Computed values

| Crystal | Space group | Case | Theory | Remark | Surface energy [J/m2] |
|---|---|---|---|---|---|
| monoclinic FeAsO4 | P21/c | (001) surface, 11.0 Å film | r2SCAN meta-GGA | not the ground state | 1.42 |